- VTaCSi (R3m, no. 160): PET-MAD-S 1.6 (machine-learned potential) volume per atom 12.6 Å³ per atom
- GeSe (germanium selenide), nanosheet: DFT (PBE) electron affinity χ 3.61 eV
- Ga2AlAs3 (gallium aluminum arsenide) (P3m1, no. 156), (0001) biaxial strain, ε = +2.4%: DFT (PBEsol) cell parameter a 4.119 angstrom, cell parameter along the c axis 9.732 angstrom, mass per unit volume 4.542 g/cm3, average nearest-neighbor distance 2.467 angstrom, minimum distance from Ga to its nearest neighbors 2.464 angstrom, longest Ga bond length in the first coordination shell 2.505 angstrom
- Sn4Ge4Te9S3 (P1): rVV10 cell parameter a 7.771 angstrom, b-axis lattice constant 8.032 angstrom, cell parameter along the c axis 10.69 angstrom, mass per unit volume 5.151 g/cm3, average nearest-neighbor distance 2.576 angstrom, minimum distance from S to its nearest neighbors 2.283 angstrom
- Cu2InGaO4 (P-3m1): DFT (PBE) (remark: without LO-TO splitting) highest-frequency Γ mode without LO–TO splitting 691 cm⁻¹
- Zr2CN (R-3m, no. 166): r2SCAN meta-GGA electronic DOS in a window of about ±0.2 eV centered on the Fermi energy 0.240 states/eV per atom, ⟨vF⟩ 8.523 10⁵ m/s
- ordered W0.5Mo0.5Te2 (Cc, no. 9): r²SCAN+rVV10 (remark: doubtful: it includes the strain energy of another functional's geometry) formation enthalpy -0.18 eV/atom
- AlB2-type zirconium diboride: DFT (PBEsol) mass per unit volume 6.191 g/cm3, average nearest-neighbor distance 2.058 angstrom, cell parameter a 3.156 angstrom, cell parameter along the c axis 3.510 angstrom, average nearest-neighbor distance at the 12-coordinate Zr site 2.530 angstrom; vs measured: density = 6.09 g/cm³ (hexagonal, from X-rays), a = 3.169, c = 3.532 Å (C32)